Calculated properties

Crystal  Space group  Functional  Result
WPt₅  Cmmm  r²SCAN  ε″ (interband, 3 eV) 23; ε″ (interband, 5 eV) 6.8
MgAgAu₂  I4/mmm  r²SCAN  ε″ (interband, 0.5 eV) 44; ε″ (interband, 0.75 eV) 24; ε″ (interband, 1 eV) 9.2; ε″ (interband, 1.25 eV) 6.7; ε″ (interband, 1.5 eV) 6.2; ε″ (interband, 2 eV) 8.6
ordered Zr₀.₅Ti₁.₅CS  P3m1  r²SCAN  ε″ (interband, 0.5 eV) 58; ε″ (interband, 0.75 eV) 48; ε″ (interband, 1 eV) 36; ε″ (interband, 1.25 eV) 27; ε″ (interband, 1.5 eV) 17; ε″ (interband, 2 eV) 13
La4AsSe3  Pm-3m  r2SCAN+rVV10  ε″ (interband, 3 eV) 3.4; ε″ (interband, 5 eV) 7.3
NaCl-type DyBi  -  r2SCAN+rVV10  ε″ (interband, 0.5 eV) 7.6; ε″ (interband, 0.75 eV) 2.2; ε″ (interband, 1 eV) 12; ε″ (interband, 1.25 eV) 16; ε″ (interband, 1.5 eV) 14; ε″ (interband, 2 eV) 13
LiPt  P6̄m2  r²SCAN  ε″ (interband, 3 eV) 4.5; ε″ (interband, 5 eV) 6.3
Cu3Al  Pm-3n  r²SCAN  ε″ (interband, 0.5 eV) 39; ε″ (interband, 0.75 eV) 48; ε″ (interband, 1 eV) 18; ε″ (interband, 1.25 eV) 12; ε″ (interband, 1.5 eV) 17; ε″ (interband, 2 eV) 36
BaRu₂BP  I4mm  r²SCAN  ε″ (interband, 0.5 eV) 8.8; ε″ (interband, 0.75 eV) 9.7; ε″ (interband, 1 eV) 15; ε″ (interband, 1.25 eV) 27; ε″ (interband, 1.5 eV) 15; ε″ (interband, 2 eV) 11
Y₂Au₃Sn  Pmm2  r²SCAN  ε″ (interband, 0.5 eV) 54; ε″ (interband, 0.75 eV) 32; ε″ (interband, 1 eV) 23; ε″ (interband, 1.25 eV) 22; ε″ (interband, 1.5 eV) 16; ε″ (interband, 2 eV) 18
YbAgGa₂  Pnma  r²SCAN  ε″ (interband, 3 eV) 19; ε″ (interband, 5 eV) 5.3
MgZrRhZn  F4̄3m  r²SCAN  ε″ (interband, 3 eV) 16; ε″ (interband, 5 eV) 8.8
ZrNbSi  P4/nmm  r²SCAN  ε″ (interband, 3 eV) 19; ε″ (interband, 5 eV) 8.5
CaLaY2Te4  P2/m  r2SCAN+rVV10  ε″ (interband, 0.5 eV) 39; ε″ (interband, 0.75 eV) 7.8; ε″ (interband, 1 eV) 3.3; ε″ (interband, 1.25 eV) 2.5; ε″ (interband, 1.5 eV) 2.6; ε″ (interband, 2 eV) 2.3
Ti₄Pd₄Au  I4/mmm  r²SCAN  ε″ (interband, 0.5 eV) 68; ε″ (interband, 0.75 eV) 44; ε″ (interband, 1 eV) 38; ε″ (interband, 1.25 eV) 31; ε″ (interband, 1.5 eV) 28; ε″ (interband, 2 eV) 25
Y₂NiC₄  Ibam  r²SCAN  ε″ (interband, 0.5 eV) 29; ε″ (interband, 0.75 eV) 23; ε″ (interband, 1 eV) 21; ε″ (interband, 1.25 eV) 17; ε″ (interband, 1.5 eV) 16; ε″ (interband, 2 eV) 12
Ti₄InPN₂  P6̄m2  r²SCAN  ε″ (interband, 3 eV) 14; ε″ (interband, 5 eV) 8.6